Calculations on Cd2HgF6 in P-6, No. 174 with DD-RSH-CAM with spin-orbit coupling yield a calculated DD-RSH-CAM minimum direct gap minus fundamental gap of 0.28 eV.

With DD-RSH-CAM with spin-orbit coupling, we obtain for ZnTe2 in P-42_1m, No. 113 a calculated DD-RSH-CAM minimum direct gap minus fundamental gap of 0.51 eV.